ZnHgCdTe3 [#9]
functional: DFT (PBE)
E_rel (reference: Cm ordering, 71% unlike pairs): -0.096 meV atom⁻¹

InGaAlSb3 [Cm], Cm order with 57% unlike pairs
functional: LAK
remark: doubtful: it includes the strain energy of another functional's geometry
E_rel (reference: Cm ordering, 71% unlike pairs): 6.197 meV atom⁻¹

AlGaInN3 [#9]
functional: PBEsol+D3(BJ)
remark: doubtful: it includes the strain energy of another functional's geometry
E_rel (reference: Cm ordering, 71% unlike pairs): -0.794 meV atom⁻¹